First-principles data

| Compound | Symmetry | Case | Theory | Result |
|---|---|---|---|---|
| Sc2InN3 | I4/mmm | at 5 GPa | HSE | calculated band-gap energy 1.56 eV |
| Sb3AlSe2S2Te2 | Cm | - | r2SCAN+D3(BJ) | lowest Γ-point phonon frequency excluding acoustic modes (imaginary reported as negative) 38.32 cm-1 |
| diplatinum silicide | P-62m | - | SG4 | DOS within ~0.2 eV of EF 0.203 states/eV per atom |
| YGaCO | R-3m | - | r²SCAN | lowest Γ-point phonon frequency excluding acoustic modes (imaginary reported as negative) 92.00 cm-1; mean high-frequency relative permittivity 7.543; long-wavelength index of refraction (isotropic average) 2.747; refractive index difference ne − no -0.439 |
| NbAgCo3Ni | R3m | - | GGA-PBEsol | bulk modulus 219 GPa |
| La2AgCu | Amm2 | - | r²SCAN | mean atomic volume 27.0 Å3/atom |
| CoAg3C6P6 | P-31m | - | GGA-PBEsol | mh* (harmonic average over directions) 1.482 m₀ |
| Ti2Zr4B3C | C2 | fixed Hf2Zr4B3C cell | GGA-PBEsol | DOS within ~0.2 eV of EF 0.664 states/eV per atom |